DFT results

Na2TlNbO4 (I-42m), -3% biaxial strain in the (001) plane by DFT (LDA) → energy relative to the unstrained cell 7.325 meV/atom, mean in-plane stress, positive in tension -2.306 GPa
Hf2S3Se (Pm), -0.75% biaxial strain in the (100) plane by rVV10 → energy relative to the unstrained cell 1.275 meV/atom, mean in-plane stress, positive in tension -1.170 GPa
SrTe (P63/mmc), -1.2% uniaxial strain along [11-20] by DFT-r2SCAN → energy relative to the unstrained cell 0.843 meV/atom, uniaxial stress, positive in tension -0.553 GPa
orthorhombic Al4NAs3 (No. 38), +1.5% biaxial strain in the (001) plane by mBEEF → energy relative to the unstrained cell 3.300 meV/atom, mean in-plane stress, positive in tension 1.882 GPa